Computed values

## HfNi2Si2 [I4/mmm], uniaxial strain ε = +0.75% along [100]
HSE06 results
average DOS within approximately ±0.2 eV of the Fermi level: 0.320 states/eV per atom